Compound & Space group & Method & Remark & Result & expt. \\
\hline
PrRhGe & No. 62 & r²SCAN & - & average interband contribution to Im(ε) in the 800–2500 nm range 37 & - \\
Rb$_2$Tl$_2$PoO$_6$ & No. 12 & r2SCAN with spin–orbit coupling & - & VB spin splitting 0.00 meV; valence-band spin-splitting strength α$_v$ 0.00 eV Å; SOC-induced conduction-band spin splitting 0.00 meV; spin-splitting coefficient α$_{CB}$ 0.00 eV Å & - \\
Cu3Ag2 & P4/nmm & r²SCAN & - & shortest Cu–Cu distance 2.46 Å; first-neighbor distance r(Cu–Ag) 2.69 Å; shortest Ag–Ag distance 2.86 Å & - \\
K$_3$GaS$_3$ & No. 14 & r2SCAN with spin–orbit coupling & - & VB spin splitting 0.00 meV; valence-band spin-splitting strength α$_v$ 0.00 eV Å; SOC-induced conduction-band spin splitting 0.00 meV; spin-splitting coefficient α$_{CB}$ 0.00 eV Å & - \\
Ca$_2$PdPt$_3$Sn$_4$ & No. 115 & r²SCAN & - & Ca-3d N(E$_F$) per eV per Ca atom 0.36; Pd-4d N(E$_F$) per eV per Pd atom 0.25; Pt-5d N(E$_F$) per eV per Pt atom 0.25; Sn-5s N(E$_F$) per eV per Sn atom 0.043; Sn-5p N(E$_F$) per eV per Sn atom 0.45 & - \\
Ba2Sr13 & P-1 & r²SCAN & metallic, and in good metals electrons carry most of the heat & K/μ 1.90; longitudinal sound velocity 2.61 km/s; S-wave velocity V$_S$ 1.45 km/s; mean sound speed 1.62 km/s; T$_{Debye}$ 125 K; minimum lattice thermal conductivity 0.21 W/mK & - \\
WGaAl$_4$ & No. 182 & r²SCAN & - & average interband contribution to Im(ε) in the 800–2500 nm range 22 & - \\
Yb$_2$Zr$_4$O$_{11}$ & No. 8 & r²SCAN & - & net spin moment 0.00 μ_B/atom & - \\
β-K2SO4-type thallium selenate & - & r²SCAN & - & single-crystal elastic constant C11 36.9 GPa; single-crystal elastic constant C12 18.5 GPa; single-crystal elastic constant C13 15.6 GPa; single-crystal elastic constant C22 42.9 GPa; single-crystal elastic constant C23 24.8 GPa; single-crystal elastic constant C33 28.4 GPa & - \\
Tl$_5$Se$_2$Br & No. 140 & r2SCAN+rVV10 & - & energy above the convex hull 0.0 meV per atom; cohesive energy 2.90 eV/atom; ρ 8.71 g/cc; formation energy with SOC -0.498 eV/atom & formation enthalpy = -384.3 kJ/mol (298 K, EMF) \\
MnSc$_3$O$_7$ & No. 4 & r2SCAN+U & - & average QTAIM atomic volume of Mn 6.6 Å³; average QTAIM atomic volume of Sc 8.4 Å³; average QTAIM atomic volume of O 12.2 Å³ & - \\
Li7Yb2CuN4 & Imm2 & r²SCAN & - & formation enthalpy -0.62 eV/atom & - \\
La$_4$IrPd$_2$ & No. 12 & r²SCAN & - & G-modulus 13.1 GPa; E-modulus 36.5 GPa; Poisson's ratio (μ) 0.39; ρ 7.93 g/cc; bulk modulus (K) 51.3 GPa; universal anisotropic index 1.7 & - \\
PbCd(SeO$_4$)$_2$ & No. 148 & r²SCAN & - & formation enthalpy -0.98 eV/atom & - \\
Nb$_4$ZnGa & No. 124 & r²SCAN & - & G-modulus 106 GPa; E-modulus 265 GPa; Poisson's ratio (μ) 0.25; ρ 8.31 g/cc; bulk modulus (K) 175 GPa; universal anisotropic index 0.21 & - \\
Mg$_6$Ag$_2$Zn & No. 71 & r²SCAN & - & unscreened Drude plasma energy 5.21 eV; smallest principal value of unscreened ħω_p 4.79 eV; lowest plasmon energy 9.93 eV; −Re(ε)/Im(ε) at a wavelength of 633 nm 1.6; percentage of solar radiation absorbed by an opaque slab 16 %; daylight transmittance of a 10 nm film 21 % & - \\